SOGGA predicts that a copper-on-gold substitution in Au1 Ru2 Y3 (P4/mmm) (1 of 4 replaced) has a mean density of states in a window of roughly ±0.4 eV centred on E_F of 0.547 states/eV per atom.
r2SCAN+rVV10 gives Au substituting for Pd in PdNi3GeSi (P3m1) (1 in 6) a mean density of states in a window of roughly ±0.4 eV centred on E_F of 0.473 states/eV per atom.
HSE gives a lanthanum-on-strontium substitution in I1 N2 Sr2 (P-1) (1 of 12 replaced) a mean density of states in a window of roughly ±0.4 eV centred on E_F of 0.161 states/eV per atom.
HSE predicts that a neutral aluminum vacancy (site 2 of 3) in Ag1 Al3 Ni2 (P3m1) (24-atom simulation cell) has a mean density of states in a window of roughly ±0.4 eV centred on E_F of 0.352 states/eV per atom.
r²SCAN predicts that a calcium-on-yttrium substitution in Ge3 La1 Y1 (C2/c) (1 of 6 replaced) has a mean density of states in a window of roughly ±0.4 eV centred on E_F of 0.477 states/eV per atom.
DFT-LDA gives Cr1 Mg6 Ni1 O8 (P4/mmm) a mean density of states in a window of roughly ±0.4 eV centred on E_F of 0.159 states/eV per atom, a spin polarisation near the Fermi level of -19.33 % and a largest local magnetic moment (spin contribution) of 3.254 μ_B.
GGA-PBEsol gives a neutral magnesium vacancy (next to 1 Bi, 10 Mg and 1 Nb) in Bi1 Mg14 Nb1 (P-6m2) (48-atom simulation cell) a mean density of states in a window of roughly ±0.4 eV centred on E_F of 0.500 states/eV per atom.
DFT-LDA predicts that a neutral niobium vacancy in Al2 Nb1 Ti1 (P4/mmm) (32-atom simulation cell) has a mean density of states in a window of roughly ±0.4 eV centred on E_F of 0.663 states/eV per atom.
DFT-LDA predicts that Al1 Au3 Mn2 (P4mm) has a mean density of states in a window of roughly ±0.4 eV centred on E_F of 0.663 states/eV per atom, a spin polarisation near the Fermi level of -50.00 % and a largest local magnetic moment (spin contribution) of 3.764 μ_B.
HSE gives a neutral Pt-on-Pd antisite in Ti2Pt3Pd3 (P63/mmc) (48-atom cell) a mean density of states in a window of roughly ±0.4 eV centred on E_F of 0.194 states/eV per atom.
GGA-PBEsol predicts that V substituting for Ti (site 1 of 2) in TiAl3 (I4/mmm) (12.5% V) has a mean density of states in a window of roughly ±0.4 eV centred on E_F of 0.403 states/eV per atom.
DFT-LDA gives As2 In4 N1 P1 (P-42m) a mean density of states in a window of roughly ±0.4 eV centred on E_F of 0.162 states/eV per atom.
HSEsol predicts that a scandium-on-cobalt substitution in Co2 Si2 Zr1 (I4/mmm) (1 of 10 replaced) has a mean density of states in a window of roughly ±0.4 eV centred on E_F of 0.319 states/eV per atom.
DFT-LDA gives Al1 N1 Zr3 (Cmcm) a mean density of states in a window of roughly ±0.4 eV centred on E_F of 0.635 states/eV per atom.
r2SCAN+D3(BJ)-ATM gives Ag8In3 (C2/m) a mean density of states in a window of roughly ±0.4 eV centred on E_F of 0.261 states/eV per atom.
HSE predicts that a neutral carbon interstitial defect in Al3 Cu1 Ru2 (P4/nmm) (24-atom simulation cell) has a mean density of states in a window of roughly ±0.4 eV centred on E_F of 0.253 states/eV per atom.